At the PET-OMat-S (machine-learned potential) level, Sn2GaLa2Ge [P-6m2] (remark: without LO-TO splitting) shows a highest zone-center phonon frequency of 189 cm⁻¹.